When In substituting for Sn in bct Sn (I4/mmm) (1 in 32) is calculated with DFT-PBE, the N(E) within ~0.4 eV of E_F is 0.541 states/eV per atom.

We ran rev-vdW-DF2 on a neutral Al antisite on the Ti site (Al_Ti) in Al₃Ti (#65) (36-atom supercell) and found that its N(E) within ~0.4 eV of E_F is 0.545 states/eV per atom.

When Pt₂Si₃C₃Sn₂ (#156) is calculated with DFT-PBE, the N(E) within ~0.4 eV of E_F is 0.260 states/eV per atom.

We ran DFT-PBE on Cd incorporated on the Al sublattice (Cd_Al) (next to 6 Al and 6 Mg) in Al₂Mg (#63) (substitution level 1/24) and found that its N(E) within ~0.4 eV of E_F is 0.418 states/eV per atom.

We ran DFT-PBEsol on a neutral Y vacancy (V_Y) in InYN₂ (#123) (32-atom supercell) (remark: doubtful) and found that its N(E) within ~0.4 eV of E_F is 0.411 states/eV per atom.

When As incorporated on the Sn sublattice (As_Sn) (next to 3 Si and 1 Sn) in ordered Si₀.₅Sn₀.₅ (#156) (substitution level 1/12) is calculated with DFT-PBEsol, the N(E) within ~0.4 eV of E_F is 0.277 states/eV per atom.

When Sn incorporated on the Ga sublattice (Sn_Ga) (site 1 of 2) in Bi₃Ga₂In (#156) (12.5% Sn-doped) is calculated with DFT-PBE, the N(E) within ~0.4 eV of E_F is 0.185 states/eV per atom.

When Sb substituting for Se (site 5 of 8) in TaWMo2Se8 (P3m1) (1 in 24) is calculated with GFN1-xTB (tight binding), the N(E) within ~0.4 eV of E_F is 0.287 states/eV per atom.